Calculated properties

Crystal	System	Functional	Remark	log10(k/s⁻¹) from the adsorbed state at 300 °C	log10(k/s⁻¹) from the adsorbed state at 400 °C
α-cristobalite SiO₂(101) at a hydroxyl coverage of 4.9 nm⁻² (one OH per silanol Si)	reaction O-BCl(OH)* + H2O → O-B(OH)2* + HCl (co-reactant's ligand exchange; following O-H* + BCl3 → O-BCl2* + HCl and then O-BCl2* + H2O → O-BCl(OH)* + HCl; the grafted B is bonded to one O of the surface), simulation box cross-sectional area: 1.63 nm2	transition-state theory on RPBE//r2SCAN+rVV10	r2SCAN+rVV10 missed its lab check on barriers	7.9	8.6